First-principles data

formula & space group & theory & T$_{Debye}$ [K] & observed \\
\hline
Y3Fe5O12 & Ia-3d & PBE0 & 569 & Debye temperature 600 K \\
Mg3Cd & P63/mmc & HSE06+D3 & 349 & Debye temperature 290 K (measured at about half the Debye temperature) \\